Computed values

- Br₅NiTl₂ (I4mm, #107): SevenNet-l3i5 (machine-learned potential) (remark: doubtful: it relaxed to a cell whose proportions differ from the given one's by over 8%) elastic stiffness c44 4.27 GPa, Poisson's ratio νH in the Hill approximation 0.358, longitudinal wave velocity of the polycrystalline aggregate 1.845 km s⁻¹, polycrystalline transverse sound velocity 0.867 km s⁻¹, elastic-constant Debye temperature TD 89.99 K
- GaMn₂Y₂ (Cmmm, #65): TM average DOS within approximately ±0.2 eV of the Fermi level 0.891 states/eV per atom
- HfHgPt (P2₁/m, #11): LDA average DOS within approximately ±0.4 eV of the Fermi level 0.455 states/eV per atom
- PSSc₂ (P4/mmm, #123): TM average DOS within approximately ±0.4 eV of the Fermi level 0.356 states/eV per atom
- AgAuSn (I4mm, #107): r2SCAN-L average DOS within approximately ±0.2 eV of the Fermi level 0.292 states/eV per atom, Fermi velocity averaged over the Fermi surface 10.19 10⁵ m/s, energy relative to the F-43m phase 20.08 meV atom⁻¹
- MgGeN2 (I-42d): PET-OMat-S (machine-learned potential) bulk modulus B0 143 GPa
- Ge₂HfNi₂Pd (P4mm, #99), +3% (001) biaxial strain, out-of-plane dimension fixed: WC average DOS within approximately ±0.2 eV of the Fermi level 1.023 states/eV per atom
- AuSrZn₃ (Fmm2, #42): r2SCAN calculated bandgap energy 0.00 eV
- Cs3AgO2 (Ibam): HSE06 calculated bandgap energy 2.68 eV
- CsI₆Li₄Rb (C2/m, #12): PBEsol average electron effective mass 0.31 m_e
- Co3Ag2Ni3 (P3m1): PBEsol+DMFT maximum long-time d-shell magnetic moment in the paramagnetic phase 1.097 Bohr magnetons, largest instantaneous d-shell magnetic moment 1.703 Bohr magnetons, quasi-particle mass in units of the bare band mass 2.573
- Ag₂S₃Sc₂Se (C2, #5), ε_biax = +1% in the (001) plane: PET-OMAD-S (machine-learned potential) volume 24.1 A^3/atom
- BaCaNi₂Sb₄V₂ (C222, #21): r2SCAN+rVV10 average DOS within approximately ±0.4 eV of the Fermi level 0.539 states/eV per atom, DOS spin polarization near EF 16.02 %, highest spin moment of any atom 2.051 Bohr magnetons
- Ga₂MgN₄Sn (I-42m, #121): LAK calculated bandgap energy 2.02 eV
- AlGaSe2 (Cm), on the lattice of AlGaTe2: rVV10 calculated lowest direct bandgap 0.658 eV
- B19 MoRh, uniaxially strained by +1.2% along [010]: PBEsol lowest zone-center optical phonon frequency (negative if imaginary) 79.61 1/cm
- Sr4ZnO5 (I4/mmm): PBEsol+D3(BJ) volume 15.2 A^3/atom
- CSi₆Sn (P-42m, #111), ε_biax = -2.4% in the (001) plane: GFN1-xTB (tight binding) elastic strain energy 9.590 meV atom⁻¹, half-trace of the in-plane stress tensor (compression negative) -3.261 GPa
- GdLuCo2Si2 (Imma): MACE-MPA-0 (machine-learned potential) bulk modulus B0 109 GPa
- As₂CrZr (P-3m1, #164): HSE06 net magnetization 0.00 Bohr magnetons per atom
- H₅LiRb₄ (R-3m, #166): optB88-vdW calculated lowest direct bandgap 2.956 eV
- LiAlSiO4 (I-4): SCAN+rVV10 E_f -3.10 eV atom⁻¹ [observed: LiAlSiO4 (eucryptite): formation enthalpy -507.1 kcal/mol (298 K)]
- HfNbTi2C4 (Pmm2): rev-vdW-DF2 calculated bandgap energy 0.00 eV
- Al₂STe₂ (Imm2, #44): PET-OMAD-S (machine-learned potential) (remark: without LO-TO splitting) highest optical phonon frequency at Γ 458 1/cm